DFT results

near-interface oxygen vacancy in a-HfO2/a-SiO2, structural model 2, 1.2 Å into the amorphous SiO2 from interface 1, total charge 0, reaction: Si-Si + H2O → Si-OH + H-Si by DFT (r2SCAN) (remark: one path at one site in one model; only H's modes are counted; not checked against measurements) → ZPE correction to the forward barrier (H) -0.147 eV, zero-point energy of the transition state minus that of the reactant state, with deuterium -0.104 eV, ZPE(transition state) − ZPE(final state) for hydrogen -0.084 eV, change in reverse barrier height due to zero-point energy, D case -0.060 eV, zero-point energy of the products minus that of the reactants, with hydrogen -0.062 eV, difference in zero-point energy between products and reactants, with deuterium -0.044 eV
baddeleyite (zirconia), Hf interstitial migration, path: the lowest for long-range travel along one line, charge +2 by hybrid DFT (HSE06) (remark: a rival form or path lies close; not checked against measurements) → migration volume (positive if pressure raises the barrier) 5.8 Å3, strain derivative of the migration barrier for biaxial strain in the (001) plane (tensile positive) -56 meV/%, strain sensitivity of the diffusion (migration) barrier, ∂Em/∂ε, uniaxial stress along [100], tension positive 73 meV/%
β-Ga2O3 (space group C2/m), Ge on Ga's site next to Zn on Ga's site, charge +1, spin 1/2, on the Ga site with 4 O at a mean 1.84 Å and the Ga site with 4 O at a mean 1.84 Å, about C1 symmetry, nucleus: Ge with 4 O at 1.74 to 1.78 Å, part of the defect, 4.73 Å from the atom with the most spin by DD-PBE0 on HSE06 geometries → CQ(⁷³Ge) -19.3 MHz, integrated spin magnetization in the atom's Voronoi volume 0.000 electrons
amorphous Ga-Zn oxide (Ga:Zn = 5:1), O atom (bonded to 2 Ga and 2 Zn; 3.74 Å from the defect) at an O vacancy holding two H (charge 0; as two H on metals; the missing O was bonded to 3 Ga; nearest metals Ga at 1.8 Å, Ga at 2.1 Å, Ga at 2.2 Å, Ga at 3.1 Å and Zn at 3.4 Å) by HSE06 on r2SCAN geometries (remark: such values missed their lab check; a learned potential made the glass; the sign means little, as η is near 1) → C_Q(¹⁷O) -2.82 MHz
bare anatase TiO2(101), N atom (in C8H24N4Ta; bonded to 2 C and Ta, and to Ti of the surface; one of 3 alike) of the adsorbed product of the step Ta(NMe2)5 → Ta(NMe2)4* + NMe2*, coverage 0.86 per nm² by r2SCAN ΔSCF on r2SCAN+rVV10 geometries (remark: its lab check passed, but had no case like this; the product may have lower forms) → N 1s core-level binding energy (CLBE, from the surface's pre-adsorption vacuum level, aligned to one measured peak) 403.63 eV
AlEt3 adsorbed on bare monoclinic HfO2(001), coverage 0.95 per nm², reacted: split into AlC4H10 (on Hf and O) and C2H5 (on Hf), 1 Al-C bond opened by rev-vdW-DF2//r2SCAN+rVV10 (remark: not checked against measurements; counts from the monomer, though the vapour can be largely dimers; the surface is metastable, as it has a lower form; other products may be lower) → adsorption energy with surface reaction, referenced to the gas-phase molecule (exothermic negative) -3.05 eV
the reaction CH3C(C)NCCHN* → CH3C(C)NC* + HCN* on Al/Co-terminated CoAl(110) precovered with 14.3 Al per nm², 0.91 nm² cell by harmonic transition-state theory on rev-vdW-DF2 (remark: this method missed its lab check on clean surfaces' barriers; an adsorbed state may be short-lived; the barrier may be too high, as the path starts above the reactants' lowest state; the surface itself rearranges; the barrier may be too low, as DFT didn't follow the whole path) → log10 of the forward rate coefficient in s⁻¹ at 200 °C -5.3, log10 of the forward rate coefficient in s⁻¹ at 300 °C -2.0, log10 of the forward rate coefficient in s⁻¹ at 400 °C 0.4
wurtzite AlN with Mg on 8.33% of the cation sites and Si on 8.33% of the cation sites, (0001) film at -1% biaxial strain, one quasi-random Al40Mg4Si4N48 cell, uniform polarization reversal through the layered hexagonal structure by r2SCAN+rVV10 (remark: not checked against measurements) → ΔEsw (switching barrier) 498.9 meV per formula unit, relative energy of the reversed state (initial state = 0, dopants not redistributed) 2.1 meV per formula unit, Ps along c (ΔP/2) 140.0 μC/cm2
protolytic elimination of CH3CHCH2 from Rh(CH2CHCH2)(CO)2 + CH3CH2OH to form Rh(CH3CH2O)(CO)2 in the gas phase by ωB97X-D3(BJ) → H-C bond length in the second product (bond formed by the reaction) 1.10 Å, second-product Mayer bond order for the newly created H–C bond 0.96
reaction SiH3Cl* → SiH2Cl* + H* on Si-terminated NbSi2(10-12) precovered with 7.8 CH3O per nm², simulation cell of 1.53 nm² in the surface plane by rev-vdW-DF2 (remark: this method missed its lab check on clean surfaces' barriers; the surface itself rearranges; an adsorbed state may be short-lived; it may split as it lands; the layer rearranges into a higher form than its reference, and a lower one may exist; the barrier may be far too high, as the top wasn't joined to the reactant; no saddle, as the path falls straight to the products) → top of the proposed energy profile, referenced to the adsorbed reactant 0.81 eV
SiO2 (space group P41212), α-cristobalite structure, in tension along [001], other stresses relaxed by DFT (r2SCAN) (remark: not checked against measurements; very rough; only a few wavevectors were tested) → ideal strength (true stress, limited by phonon instability) 1.46 GPa, critical engineering tensile strain εc for the first lattice instability 3.3 %
titanium carbide (TiC) (space group Fm-3m), (2 1 0) face, C atom 1.01 Å beneath the outermost atom on one side of a slab with a stepped cut, thickness 15.5 Å, in-plane cell 4.33 Å × 9.68 Å by DFT (r2SCAN) (remark: may depend on the slab's thickness) → q_Bader -1.76 e, closest C-Ti contact 1.955 Å
amorphous In-Ga-Zn-O (In:Ga:Zn = 10:1:1), O atom (bonded to 3 In at 2.09 to 2.24 Å), undefected host, quenched structure no. 5 by r2SCAN with semicore states (remark: such values missed their lab check; a learned potential made the glass) → C_Q(¹⁷O) 3.17 MHz
W(110) surface reaction step Zn(C2H5)2(s) + WCl5(s) → Zn(C2H5)2Cl(s) + WCl4(s), with (s) denoting an adsorbed surface species by harmonic transition-state theory on rev-vdW-DF2 (remark: this method missed its lab check on barriers; only an estimate, as no saddle converged) → log10 of the forward reaction rate per site in s⁻¹ at unit coverages and 200 °C 5.1, log10 of the forward reaction rate per site in s⁻¹ at unit coverages and 300 °C 6.7, log10 of the forward reaction rate per site in s⁻¹ at unit coverages and 400 °C 7.9
rutile tin dioxide, Sn-site Ag, charge 0, spin 1/2, about C2h symmetry, nucleus: Sn with 6 O at 2.02 to 2.07 Å, 3.74 Å from the atom with the most spin, mean of 2 alike by hybrid DFT (HSE06) (remark: the isotropic part lacks core polarization) → smallest-magnitude ¹¹⁹Sn A-tensor principal component 75.7 MHz, A(¹¹⁹Sn) principal value (middle in magnitude) 87.7 MHz, largest-magnitude principal value of the ¹¹⁹Sn hyperfine tensor 89.2 MHz
amorphous In2O3, O atom (bonded to 4 In; 3.11 Å from the defect) at an O vacancy with one H 2.1 Å away (charge -1; as H on metal; the missing O was bonded to 3 In; the metals nearest to the vacant site are In at 1.6 Å, In at 1.8 Å, In at 2.1 Å, In at 3.6 Å and In at 3.8 Å) by HSE06 on r2SCAN geometries (remark: such values missed their lab check; a learned potential made the glass; it may ionize in a larger cell; metals trap two of the electrons, and in HSE06 such forms are almost never as stable as charge +1) → C_Q(¹⁷O) 2.48 MHz
aluminum nitride (AlN), Al vacancy adjacent to the N vacancy, μ_tot(q = +1) = 1 μB, μ_tot(q = 0) = 0 μB, q = 0 in a metastable atomic configuration by HISS (remark: such values missed their lab check) → vertical emission energy for radiative electron capture at charge state +1 3.47 eV, E_abs for electron photoemission to the conduction band from q = 0 (vertical) 5.27 eV, vertical photoluminescence energy for hole capture at charge 0 1.35 eV, vertical optical ionization energy, hole to the valence band, initial charge state +1 3.15 eV
dissociation of adsorbed MoO2Br2 into adsorbed MoOBr2 and O on Br-covered, Si-terminated tetragonal MoSi2(112) (6.5 Br nm⁻²), simulation cell of 1.24 nm² in the surface plane by rev-vdW-DF2 (remark: this method missed its lab check on clean surfaces' barriers; the surface itself rearranges; it may split as it lands; the layer has a lower arrangement that the search missed; the saddle has no imaginary mode on a rigid slab) → activation energy (Ea) relative to the adsorbed reactant state 1.13 eV
β-Si3N4(0001) with 6.0 NH2 and 6.0 NH per nm², after 4.0 exchanges per nm² of NH2 for Cl, one impact of a neutral 25 eV Ar atom, incident along the normal, aimed at a point 0.1 Å from the highest Si atom, on a line that passes 0.53 Å from H 0.8 Å above the top and 0.93 Å from N at the top, slab at 0 K, depths below the host's highest atom, negative above it by r2SCAN molecular dynamics (remark: the total energy wasn't well conserved; one trajectory, not a mean) → total kinetic energy of the slab atoms after 35 fs 8.86 eV, total kinetic energy of the slab atoms after 46.2 fs 6.58 eV, total kinetic energy of the slab atoms after 92.8 fs 8.79 eV, total kinetic energy of the slab atoms after 107.6 fs 8.91 eV, total kinetic energy of the slab atoms after 120.8 fs 9.36 eV, total kinetic energy of the slab atoms after 146.6 fs 8.01 eV
graphite(0001), one impact of a neutral 80 eV Ar atom, incident along the normal, aimed at a point 0.1 Å from the middle of the widest gap between the top atoms, on a line that passes 1.32 Å from C at the top and 1.36 Å from C at the top, slab at 0 K by r2SCAN molecular dynamics (remark: the whole top sheet rose, which only so small a cell allows; one trajectory, not a mean) → kinetic energy of the retained atoms at the end of the 701 fs run 32.84 eV, end-of-run PE gain (after 701 fs) 28.87 eV, energy dissipated by the damping representing the surrounding solid by the end of the 701 fs run 19.70 eV
the reaction SiH4* + Cl* → SiH3* + HCl* on Ni/Si-terminated NiSi(111) precovered with 6.9 Cl per nm², 1.16 nm² cell by rev-vdW-DF2 (remark: this method missed its lab check on clean surfaces' barriers; the surface itself rearranges; DFT didn't follow the whole path) → reverse barrier referenced to the products adsorbed separately 1.19 eV
gas-phase protolysis Ir(EtCp)(CO)2 + HCl → IrCl(CO)2 + EtCpH, EtCpH: 1-ethylcyclopentadiene by PW6B95-D3(BJ)//ωB97X-D3(BJ) (remark: the same calculation in ωB97M-V missed its lab check on activation energies; a lower saddle may exist) → Δ‡H at 298 K (singlet PES, referenced to separated reactants) 114.3 kJ/mol
near-interface Ga vacancy, Si3N4 on the polar faces of Al0.25Ga0.75N, site 5.8 Å inside Al0.25Ga0.75N from interface 1, where the metal face (0001) of Al0.25Ga0.75N meets Si3N4, with 4 N nearest neighbours by hybrid DFT (HSE06) (remark: one site in one model; the defect moves or rebonds away from this site; this method missed its lab check) → effective Hubbard correlation energy U of the defect at charge +3 0.98 eV
the reaction CH3CH2OH* → CH3CH2O* + H* on Ru(0001) precovered with 5.9 Cl per nm², 1.02 nm² cell by harmonic transition-state theory on rev-vdW-DF2 (remark: this method missed its lab check on clean surfaces' barriers; any barrier to entering the layer is left out) → base-10 logarithm of the reaction probability per incident gas molecule at 300 °C, if not blocked by the layer -2.2